{"compound": "gaseous HfF4(AsH3)", "system": "name: (arsine)tetrafluorohafnium", "method": "ωB97M-V//ωB97X-D3(BJ)", "H 1s character of the excess-electron orbital in the relaxed anion [%]": 27, "Hf 5d character of the excess-electron orbital in the relaxed anion [%]": 25, "As 4p character of the excess-electron orbital in the relaxed anion [%]": 17, "Hf 6s character of the excess-electron orbital in the relaxed anion [%]": 10, "contribution from outside the free atoms' occupied shells to the extra electron's orbital in the optimised anion [%]": 14, "RMS radius of the excess-electron orbital in the relaxed anion [angstrom]": 2.4}